First-principles data

Crystal  Space group  Method  Result
GaCrSe3  R3m  r²SCAN+rVV10  density ρ 5.35 g/cc; signed distance to the hull of all other phases (positive above) 19 meV atom⁻¹; E_coh per atom 3.74 eV per atom
Ba2AgAs  R-3m  r²SCAN+rVV10  density ρ 4.87 g/cc; E_coh per atom 3.47 eV per atom
SnMoO3  R-3  r2SCAN  density ρ 5.57 g/cc; signed distance to the hull of all other phases (positive above) 120 meV atom⁻¹; E_coh per atom 5.19 eV per atom; electronic DOS g(EF) 0.28 per eV per atom
NaBa3BiO6  R-3c  PBEsol  density ρ 6.59 g/cc; signed distance to the hull of all other phases (positive above) -106 meV atom⁻¹